DFT results

Q: What does r2SCAN give for the (001) surface of SrIr2O6 (C2/m) (remark: may be polar)?
A: The surface energy is 1.08 J/m^2.

Q: What does r2SCAN give for the (010) surface plane of ordered Sr0.75Ca0.25B2O4 (#32)?
A: The surface energy is 0.38 J/m^2.

Task: estimate the r2SCAN result for the (110) surface of Zn2BeTe3 (Cmc21).
Answer: surface energy 0.31 J/m^2

Task: estimate the r2SCAN result for the (100) surface plane of Pb2ThZrO6 (#100).
Answer: surface energy 0.88 J/m^2

Task: estimate the r2SCAN result for the (120) surface of OsTe2 (Pnnm) (remark: may be polar).
Answer: surface energy 1.24 J/m^2

Q: What does r²SCAN+rVV10 give for the (01-11) surface of Sb2Te (P-3m1)?
A: The surface energy is 0.32 J/m^2.

Task: estimate the r2SCAN result for the (11-21) surface plane of CsBaSb (#189) (remark: may be polar).
Answer: surface energy 0.37 J/m^2

Q: What does PBEsol give for the (0001) surface plane of Ba2LaAs2Cl (#164) (remark: may be polar)?
A: The surface energy is 0.54 J/m^2.

Q: What does r²SCAN+rVV10 give for the (10-17) surface plane of BiInTe2 (#166)?
A: The surface energy is 0.38 J/m^2.

Task: estimate the r2SCAN result for the (100) surface plane of Ag2BeSiS4 (#82).
Answer: surface energy 0.61 J/m^2

Task: estimate the r2SCAN result for the (100) surface plane of Cu2Pt4SiB2S10 (#53).
Answer: surface energy 0.78 J/m^2

Task: estimate the PBEsol result for the (0001) surface plane of SrPd2Sn (#166).
Answer: surface energy 0.85 J/m^2